- amorphous In-Ga-Zn-O (In:Ga:Zn = 2:1:1), Ga atom (with a share of the trapped electrons; neighbours O at 1.82, 1.83 and 1.91 Å; nearest metal Ga at 2.48 Å; 3.33 Å from the defect) at an O vacancy holding one H (charge -1; as H on metal; the missing O was bonded to 1 In, 1 Ga and 1 Zn; nearest metals Zn at 1.9 Å, In at 2.2 Å, Ga at 2.4 Å, Ga at 3.0 Å and Ga at 3.4 Å): HSE06 ΔSCF on r2SCAN geometries (remark: not checked against measurements; a learned potential made the glass; metals trap two of the electrons, and in HSE06 such forms are almost never as stable as charge +1; includes a lasting rearrangement of the glass; without the cell's charged background, about 0.2 eV higher per unit of positive charge) Ga 2p XPS binding energy shift vs. the mean over Ga atoms in the defect-free film -0.64 eV
- Al2O3 on Al0.25Ga0.75N(0001), Ga atom (bonded to 2 N at 1.84 to 1.85 Å and 1 O at 1.92 Å; 1.9 Å from the defect's centre; 1.5 Å into the Al0.25Ga0.75N from the interface at the Ga face (0001) of Al0.25Ga0.75N) at an N vacancy (charge +3; 1.5 Å into the Al0.25Ga0.75N from the interface at the Ga face (0001) of Al0.25Ga0.75N) in a stack: PBEsol ΔSCF on HSE06 geometries (remark: atoms' shifts narrowly missed their lab check; one small model of the interface; the glass has partly ordered; includes a wider rearrangement of the stack; atoms move off their sites; not converged with the cell's size) Ga 2p core-level shift relative to the same atom in the defect-free structure 1.75 eV, initial-state Ga 2p binding energy shift relative to the same atom in the defect-free structure 1.93 eV
- low-density amorphous InGaZnO4 (5.24 g/cm³), Ga atom (neighbours O at 1.83, 1.84 and 1.85 Å; H at 1.52 Å; nearest metal Ga at 2.97 Å; 1.52 Å from the defect) at an O vacancy holding one H (charge -1; as H on metal; the missing O was bonded to 1 In, 2 Ga and 1 Zn; nearest metals Zn at 1.6 Å, In at 2.0 Å, Ga at 2.3 Å, In at 3.2 Å and Ga at 3.4 Å): r2SCAN ΔSCF (remark: not checked against measurements; a learned potential made the glass; it may ionize in a larger cell; metals trap two of the electrons, and in HSE06 such forms are almost never as stable as charge +1; without the cell's charged background, about 0.2 eV higher per unit of positive charge) Ga 2p XPS binding energy shift vs. the mean over Ga atoms in the defect-free film -0.45 eV
- SiO2/GaN (polar faces), Ga atom (bonded to 4 N at 1.89 to 2.20 Å; 2.0 Å from the defect's centre; 3.2 Å into the GaN from the interface at the N face (000-1) of GaN) at interstitial H (charge +1; 5.2 Å into the GaN from the interface at the N face (000-1) of GaN) in a stack: r2SCAN ΔSCF on HSE06 geometries (remark: atoms' shifts narrowly missed their lab check; one small model of the interface) Ga 2p binding energy minus its average over interior sites of the GaN without the defect 1.05 eV
- amorphous SiO2 on an amorphous InGaZnO4 substrate, Ga atom (bonded to 5 O at 1.83 to 2.17 Å; 6.5 Å into the amorphous InGaZnO4 from the interface) in a stack: HSE06 ΔSCF (remark: atoms' shifts narrowly missed their lab check; one small model of the interface) Ga 2p binding energy shift relative to the average inside the amorphous InGaZnO4 -0.22 eV
- GaN, Ta-for-Ga substitution, charge +2, atom: Ga with 4 N at 1.92 to 2.03 Å, 3.3 Å from the defect: r2SCAN ΔSCF (remark: such values missed their lab check, which had only other elements) EB(Ga 2p) − EB(Ga 2p, perfect crystal) 0.94 eV, initial-state Ga 2p binding-energy shift with respect to the pristine crystal 0.97 eV, final-state contribution to the Ga 2p core-level shift relative to the perfect crystal -0.03 eV
- amorphous In-Ga oxide (In:Ga = 1:5), random atom, defect-free: LAK ΔSCF on r2SCAN geometries (remark: not checked against measurements; a learned potential made the glass) mean Ga 2p binding energy of 4 sites minus that of all Ga atoms in the defect-free film -0.03 eV, shift in Ga 2p core-electron binding energy (ΔCEBE) from the Ga average of the film without defects, minimum of 4 sites -0.52 eV, maximum ΔEB(Ga 2p) over 4 sites, referenced to the mean for Ga in the defect-free film 0.33 eV, site-to-site variation (1σ) in the Ga 2p core-level shift across 4 sites 0.36 eV, mean In 3d binding energy of 4 sites minus that of all In atoms in the defect-free film 0.09 eV, shift in In 3d core-electron binding energy (ΔCEBE) from the In average of the film without defects, minimum of 4 sites -0.40 eV
- amorphous In-Ga-Zn-O (In:Ga:Zn = 1:2:1), Ga atom (neighbours O at 1.85, 1.86 and 1.93 Å; H at 1.54 Å; nearest metal Ga at 2.86 Å; 1.54 Å from the defect) at interstitial H (charge -1; as H on metal; nearest metals Ga at 1.5 Å, Ga at 2.7 Å, In at 2.8 Å, Ga at 3.0 Å and Ga at 3.0 Å): HSE06 ΔSCF on r2SCAN geometries (remark: not checked against measurements; a learned potential made the glass; usually not the lowest form at this charge; includes a lasting rearrangement of the glass; without the cell's charged background, about 0.2 eV higher per unit of positive charge) Ga 2p XPS binding energy shift vs. the mean over Ga atoms in the defect-free film -0.64 eV
- a-Ga-Zn-O (cation ratio Ga:Zn = 2:1), Ga atom (with a share of the trapped electrons; neighbours O at 1.87, 1.87 and 1.98 Å; nearest metal Ga at 2.60 Å; 1.51 Å from the defect) at an O vacancy (charge 0; the missing O was bonded to 2 Ga and 1 Zn; nearest metals Ga at 1.5 Å, Ga at 1.7 Å, Zn at 2.2 Å, Ga at 3.2 Å and Ga at 3.3 Å): LAK ΔSCF on r2SCAN geometries (remark: not checked against measurements; a learned potential made the glass) Ga 2p XPS binding energy shift vs. the mean over Ga atoms in the defect-free film -0.35 eV
- a-Ga-Zn-O (cation ratio Ga:Zn = 1:2), Ga atom (neighbours O at 1.87, 1.88 and 1.91 Å; H at 1.52 Å; nearest metal Ga at 3.01 Å; 1.52 Å from the defect) at interstitial H (charge -1; as H on metal; nearest metals Ga at 1.5 Å, Zn at 2.2 Å, Zn at 2.3 Å, Zn at 2.9 Å and Zn at 3.4 Å): HSE06 ΔSCF on r2SCAN geometries (remark: not checked against measurements; a learned potential made the glass; usually not the lowest form at this charge; without the cell's charged background, about 0.2 eV higher per unit of positive charge) Ga 2p XPS binding energy shift vs. the mean over Ga atoms in the defect-free film -0.17 eV
- zinc-blende GaAs in F-43m, Zn on Ga's site, charge -1, atom: Ga with 4 As at 2.43 to 2.47 Å, 4.0 Å from the defect: r2SCAN ΔSCF (remark: such values missed their lab check, which had only other elements; one k-point can split like atoms by about 0.3 eV) EB(Ga 2p) − EB(Ga 2p, perfect crystal) -0.28 eV, initial-state Ga 2p binding-energy shift with respect to the pristine crystal -0.28 eV, final-state contribution to the Ga 2p core-level shift relative to the perfect crystal 0.00 eV
- Si, Te–Ga defect pair (Te_Si–Ga_Si), charge +1, atom: Ga with 3 Si at 2.36 Å and 1 Te at 2.72 Å, part of the defect: HSE06 ΔSCF on r2SCAN geometries (remark: such values missed their lab check, which had only other elements; one k-point can split like atoms by about 0.3 eV) Ga 2p core-level binding energy shift relative to substitutional Ga on the Si site in charge state -1 1.26 eV
- a-In-Ga-O (cation ratio In:Ga = 2:1), Ga atom (with a share of the trapped electrons; neighbours O at 1.88, 1.95 and 1.98 Å; nearest metal In at 2.60 Å; 2.37 Å from the defect) at interstitial H (charge -1; as a hydroxyl; nearest metals Ga at 2.4 Å, In at 2.7 Å, In at 2.8 Å, In at 2.8 Å and In at 3.2 Å): LAK ΔSCF on r2SCAN geometries (remark: not checked against measurements; a learned potential made the glass; it may ionize in a larger cell; metals trap two of the electrons, and in HSE06 such forms are almost never as stable as charge +1; without the cell's charged background, about 0.2 eV higher per unit of positive charge) Ga 2p XPS binding energy shift vs. the mean over Ga atoms in the defect-free film -0.45 eV
- HfO2 on GaN(0001), Ga atom (bonded to 1 O at 1.89 Å and 3 N at 1.94 to 1.97 Å; 0.8 Å into the GaN from the interface at the Ga face (0001) of GaN) in a stack: r2SCAN ΔSCF on HSE06 geometries (remark: atoms' shifts narrowly missed their lab check; one small model of the interface) core-level shift (CLS) of Ga 2p from its mean binding energy at interior sites of the GaN 0.18 eV
- amorphous Ga-Zn oxide (Ga:Zn = 1:1), Ga atom (with a share of the trapped electrons; neighbours O at 1.87, 1.90 and 1.94 Å; nearest metal Ga at 2.38 Å; 2.24 Å from the defect) at interstitial H (charge -1; as a hydroxyl; nearest metals Ga at 2.2 Å, Ga at 2.4 Å, Zn at 2.4 Å, Zn at 2.6 Å and Zn at 2.7 Å): HSE06 ΔSCF on r2SCAN geometries (remark: not checked against measurements; a learned potential made the glass; metals trap two of the electrons, and in HSE06 such forms are almost never as stable as charge +1; includes a lasting rearrangement of the glass; without the cell's charged background, about 0.2 eV higher per unit of positive charge) Ga 2p XPS binding energy shift vs. the mean over Ga atoms in the defect-free film -0.23 eV
- β-Ga2O3 in #12, Al-for-Ga substitution, charge 0, on the Ga site with 6 O at 1.94 to 2.07 Å, atom: Ga with 6 O at 1.93 to 2.09 Å, 3.0 Å from the defect: HSE06 ΔSCF on r2SCAN geometries (remark: such values missed their lab check, which had only other elements) gallium 2p core-electron binding energy minus its value at the same site in the defect-free lattice 0.03 eV, Ga 2p binding energy minus its site-averaged value in the defect-free lattice -0.01 eV
- amorphous In-Ga-Zn-O (In:Ga:Zn = 1:3:2), Ga atom (with a share of the trapped electrons; neighbours O at 1.87, 1.98 and 1.99 Å; nearest metal Ga at 2.53 Å; 1.4 Å from the defect) at an O vacancy (charge 0; the missing O was bonded to 3 Ga; nearest metals Ga at 1.4 Å, Ga at 1.6 Å, Ga at 3.3 Å, Zn at 3.3 Å and Zn at 3.3 Å): LAK ΔSCF on r2SCAN geometries (remark: not checked against measurements; a learned potential made the glass) Ga 2p XPS binding energy shift vs. the mean over Ga atoms in the defect-free film -0.34 eV
- amorphous In-Ga-Zn-O (In:Ga:Zn = 1:4:1), Ga atom (with a share of the trapped electrons; neighbours O at 1.94, 2.01, 2.06 and 2.10 Å; nearest metal Ga at 2.44 Å; 1.48 Å from the defect) at an O vacancy holding one H (charge -1; as H on metal; the missing O was bonded to 3 Ga; nearest metals Ga at 1.5 Å, Ga at 1.6 Å, Ga at 2.1 Å, Ga at 2.7 Å and Ga at 3.4 Å): HSE06 ΔSCF on r2SCAN geometries (remark: not checked against measurements; a learned potential made the glass; metals trap two of the electrons, and in HSE06 such forms are almost never as stable as charge +1; without the cell's charged background, about 0.2 eV higher per unit of positive charge) Ga 2p XPS binding energy shift vs. the mean over Ga atoms in the defect-free film -0.71 eV
- amorphous In-Ga-Zn oxide (In:Ga:Zn = 3:1:1), Ga atom (with a share of the trapped electrons; neighbours O at 1.91, 1.93, 2.06 and 2.23 Å; nearest metal In at 2.68 Å; 1.56 Å from the defect) at an O vacancy (charge 0; the missing O was bonded to 1 In and 2 Ga; nearest metals Ga at 1.6 Å, In at 1.7 Å, Ga at 2.4 Å, Zn at 2.6 Å and In at 3.4 Å): r2SCAN ΔSCF (remark: not checked against measurements; a learned potential made the glass) Ga 2p XPS binding energy shift vs. the mean over Ga atoms in the defect-free film 0.01 eV
- amorphous In-Ga-Zn-O (In:Ga:Zn = 2:3:1), Ga atom (neighbours O at 1.82, 1.84, 1.86 and 1.89 Å; nearest metal Zn at 2.87 Å; 2.94 Å from the defect) at interstitial H (charge +1; as a hydroxyl; nearest metals Ga at 2.4 Å, Ga at 2.7 Å, In at 2.7 Å, Zn at 2.8 Å and Ga at 2.9 Å): HSE06 ΔSCF on r2SCAN geometries (remark: not checked against measurements; a learned potential made the glass; without the cell's charged background, about 0.2 eV higher per unit of positive charge) Ga 2p XPS binding energy shift vs. the mean over Ga atoms in the defect-free film -0.08 eV
- amorphous In-Ga-Zn oxide (In:Ga:Zn = 3:1:2), Ga atom (neighbours O at 1.82, 1.83 and 1.86 Å; H at 1.73 Å; nearest metal Zn at 2.99 Å; 1.73 Å from the defect) at an O vacancy holding one H (charge -1; as H on metal; the missing O was bonded to 1 In, 1 Ga and 2 Zn; nearest metals Zn at 1.9 Å, Ga at 1.9 Å, Zn at 2.4 Å, In at 3.2 Å and Ga at 3.4 Å): r2SCAN ΔSCF (remark: not checked against measurements; a learned potential made the glass; it may ionize in a larger cell; metals trap two of the electrons, and in HSE06 such forms are almost never as stable as charge +1; without the cell's charged background, about 0.2 eV higher per unit of positive charge) Ga 2p XPS binding energy shift vs. the mean over Ga atoms in the defect-free film 0.53 eV
- amorphous In-Ga-Zn-O (In:Ga:Zn = 1:3:6), Ga atom (with a share of the trapped electrons; neighbours O at 1.83, 1.86 and 2.04 Å; nearest metal Ga at 2.41 Å; 1.7 Å from the defect) at an O vacancy holding one H (charge -1; as H on metal; the missing O was bonded to 1 In, 2 Ga and 1 Zn; nearest metals Ga at 1.7 Å, Ga at 1.7 Å, Zn at 1.9 Å, In at 2.6 Å and Ga at 3.2 Å): HSE06 ΔSCF on r2SCAN geometries (remark: not checked against measurements; a learned potential made the glass; metals trap two of the electrons, and in HSE06 such forms are almost never as stable as charge +1; without the cell's charged background, about 0.2 eV higher per unit of positive charge) Ga 2p XPS binding energy shift vs. the mean over Ga atoms in the defect-free film -0.66 eV
- CuAu-type InGaAs2, H–vacancy defect pair (H_i–V_In), In and Ga in alternate (001) planes (the real alloy is mostly random), charge -2, atom: Ga with 4 As at 2.44 to 2.52 Å, 4.1 Å from the defect: r2SCAN ΔSCF (remark: such values missed their lab check, which had only other elements; one k-point can split like atoms by about 0.3 eV) EB(Ga 2p) − EB(Ga 2p, perfect crystal) -0.58 eV, initial-state Ga 2p binding-energy shift with respect to the pristine crystal -0.57 eV, final-state contribution to the Ga 2p core-level shift relative to the perfect crystal -0.01 eV
- commensurately strained Al0.25Ga0.75N on (0001) GaN, Ga atom (bonded to 1 H at 1.83 Å and 4 N at 1.97 to 2.03 Å; bonded to the added H; 6.1 Å into the GaN from the interface at the Ga face (0001) of GaN) at interstitial H (charge -1; 5.5 Å into the GaN from the interface at the Ga face (0001) of GaN) in a stack: r2SCAN ΔSCF on HSE06 geometries (remark: atoms' shifts narrowly missed their lab check; one small model of the interface; the alloy is an ordered stand-in) Ga 2p core-level shift relative to the same atom in the defect-free structure -0.69 eV